## BiIr2Y5 [I4/mcm]
r²SCAN results
Fermi velocity: 2.36 10⁵ m/s

## Os2Th [P63/mmc]
r²SCAN results
Fermi velocity: 1.87 10⁵ m/s

## La5Rh3 [Pnma]
r²SCAN results
Fermi velocity: 2.14 10⁵ m/s

## Pd8Y3Sb4 [Fm-3m]
r²SCAN results
Fermi velocity: 2.53 10⁵ m/s